First-principles data

Q: What does r2SCAN+rVV10 on rescaled r2SCAN geometries give for interstitial H in Mo3Al in Pm-3n (another low site, H next to 3 Mo and 1 Al, 1.70 Å from the nearest ideal Mo site) (remark: not checked against measurements)?
A: The energy relative to the most stable r2SCAN site (H with 3 Mo and 1 Al neighbors) excluding zero-point energy is 0.17 eV.

Q: What does transition-state theory on optB88-vdW//r2SCAN+rVV10 give for the reaction O-[C4H12NSi]* + MoOCl4 → O-MoCl4(O[C4H12NSi])* at a full inhibitor layer of bis(dimethylamino)dimethylsilane (bound by SiMe2(NMe2)2 + H* → SiC4H12N* + C2H7N; 2.1 per nm²) on amorphous SiO$_{2}$ film surface with an areal OH density of 4.1/nm² (surface cell area 1.45 nm², p = 10 Pa) (remark: not checked against measurements; one patch of a glass that a learned potential made; the adsorbed precursor is ionized, so this holds only at about one per cell; the product can fall back, so it assumes a further step that takes 1 s; the slab has a lower form; with estimated vibrations)?
A: The log10 of the net turnover frequency in s⁻¹ at 250 °C, neglecting competing reactions is -12.5, the log10 of the net turnover frequency in s⁻¹ at 400 °C, neglecting competing reactions is -12.3 and the log10 of the net turnover frequency in s⁻¹ at 550 °C, neglecting competing reactions is -12.6.

Task: estimate the TASK result for Ta$_{2}$Si in No. 140 (remark: not checked against measurements).
Answer: ballistic conductance per unit area across the (001) plane 0.525 ×10¹⁵ S/m², ballistic conductance per unit area across the (100) plane 0.426 ×10¹⁵ S/m², ballistic conductance per unit area across the (110) plane 0.434 ×10¹⁵ S/m², ballistic conductance per unit area across the (101) plane 0.485 ×10¹⁵ S/m², ballistic conductance per unit area across the (111) plane 0.487 ×10¹⁵ S/m² and orientation-averaged ballistic conductance per unit area 0.470 ×10¹⁵ S/m²

Task: estimate the ωB97M-V/C-PCM//B3LYP-D4 result for the aqueous cleavage of the Si-N bond of Si(NH2)3-N(SiH3)2 (a cluster model of silicon nitride) by water (helped by HF) (3 further explicit waters, etchant at 1 mol/L, associative path) (remark: this method missed its lab check; probably overstates the barrier, as another protonated group would leave first; ωB97M-V's Si-N barriers are far below those from measured etch rates).
Answer: free energy of activation ΔG$_{act}$ (25 °C, max. rise from reactants or any prior minimum) 94.0 kJ mol⁻¹ and lg(k/s⁻¹) per bond from Eyring theory at 25 °C and c(etchant) = 1 mol/L -3.7

Task: estimate the rev-vdW-DF2 result for C2 adsorbed on Rh(111) precovered with 7.9 O per nm² (1.01 nm² cell) (remark: the layer rearranges into a higher form than its reference, and a lower one may exist; the search may have missed a lower arrangement of the layer).
Answer: q$_{Bader}$(ads) -0.59 e, adsorption-induced work function change -0.03 eV and highest harmonic vibrational frequency of the adsorbate 1320 cm-1

Q: What does r2SCAN+rVV10 give for AlMe2Cl adsorbed on the bare Nb(110) surface (coverage 0.81 per nm², reacted: split into AlCH3 (on Nb), CH3 (on Nb) and Cl (on Nb), 1 Al-C and 1 Al-Cl bonds opened) (remark: this method missed its lab check; counts from the monomer, though the vapour can be largely dimers; other products may be lower)?
A: The energy change on reactive adsorption of the gas-phase molecule (negative if exothermic) is -3.64 eV.

Task: estimate the LAK on r2SCAN geometries result for an O atom (bonded to 2 Ga and 2 Zn at 1.87 to 2.13 Å) in amorphous In-Ga-Zn oxide (In:Ga:Zn = 1:3:6) (defect-free, quenched sample 1) (remark: such values missed their lab check; a learned potential made the glass).
Answer: ¹⁷O C_Q 3.99 MHz

Task: estimate the RPBE result for one gold atom adsorbed on the bare (001) face of β-phase Mo$_{2}$N (remark: the same calculation in r2SCAN+rVV10 missed its lab check on barriers).
Answer: lowest hopping diffusion barrier 0.700 eV and ΔE$_{hop}$, second easiest direction 0.726 eV

Task: estimate the PBEsol result for tetragonal (P42/nmc) Hf0.5Zr0.5O2 with uncompensated vacancies on 1.56% of the O sites (clamped to the polar phase's (111) plane at -2% biaxial strain, in its own lowest orientation, one quasi-random Hf16Zr16O63 cell) (remark: not checked against measurements; the tetragonal cell is distorted, and is tetragonal only on average).
Answer: smallest of the three pseudocubic lattice parameters 5.109 Å, intermediate-length cell edge in the pseudocubic setting 5.111 Å and longest pseudocubic lattice constant 5.254 Å

Q: What does ωB97M-V//ωB97X-D3(BJ) give for gaseous BBr3(thf) (name: tribromo(tetrahydrofuran)boron)?
A: The Br 4p character of the vertically ionized orbital is 100 % and the rms radius of the hole orbital for vertical ionization is 2.3 Å.

Q: What does ωB97X-D3(BJ) give for gaseous Si(CF3)F⁻ (doublet, anion of: fluoro(trifluoromethyl)silicon)?
A: The Hirshfeld charge of the silicon atom is -0.29 e, the Hirshfeld charge on the CF₃ group is -0.42 e, the q$_{Hirshfeld}$(terminal F on central Si) is -0.29 e, the Hirshfeld atomic spin population of silicon is 0.82, the spin population on CF₃ (Hirshfeld) is 0.12 and the spin population (Hirshfeld) of the terminal fluorine attached to the central silicon is 0.06.

Task: estimate the harmonic transition-state theory on RPBE//rev-vdW-DF2 result for the reaction MoO2I* → MoO2* + I* on Si-terminated Mo3Si(110) (remark: the saddle is mainly another motion than the bond's breaking).
Answer: log10 of the forward rate constant in s⁻¹ at 200 °C 8.8, log10 of the forward rate constant in s⁻¹ at 300 °C 9.6, log10 of the forward rate constant in s⁻¹ at 400 °C 10.1 and log₁₀(k_−1/s⁻¹), reverse step, per site with θ = 1 for each reacting adsorbate, T = 300 °C 7.3